DFT results

S₂Se₄Te₂TiV₃ (P3m1, No. 156) | r2SCAN+D3(BJ) | formation energy -0.80 eV/atom
Bi₂Ca₂SeSr₂ (I4/mmm, No. 139), at 1 GPa | DFT (r2SCAN) | mean atomic volume 35.0 Å3/atom
CoPd₃ (P4/nmm, No. 129), on the lattice of CoNi3 | hybrid DFT (HSE06) | density of states within about 0.2 eV of the Fermi energy 0.514 states/eV per atom | electron spin polarization in an energy window around EF -57.52 % | maximum spin magnetic moment on a single atom 2.112 Bohr magnetons; vs experiment: unstrained CoPd3 (phase not stated): ordered moment 2 μB (for Co, neutron diffraction)
Co₃Hf₂Mn (R-3m, No. 166), -0.5% biaxial strain in the (0001) plane | PET-OMat-S (machine-learned potential) | strain energy 0.617 meV per atom | avg. in-plane stress (+ = tension) -1.464 GPa
Al₂Co₃Ga₂ (R-3m, No. 166) | SOGGA | density of states within about 0.2 eV of the Fermi energy 0.706 states/eV per atom
CoNi₄Si₃Y₂ (P-4m2, No. 115) | PET-OMat-S (machine-learned potential) | elastic tensor component C44 69.42 GPa | Hill-averaged Poisson ratio 0.331 | aggregate compressional wave velocity VP 5.723 km/s | S-wave velocity of the polycrystalline material 2.874 km/s | θD from the mean sound velocity 391.1 K
Ca₂CuNi₃SiSn (P3m1, No. 156) | hybrid DFT (HSE06) | density of states within about 0.2 eV of the Fermi energy 0.405 states/eV per atom
CaCu₂Se₂ (P-3m1, No. 164), on the lattice of CaCu2S2 | v2-sregTM | electron effective mass m* 0.17 m_e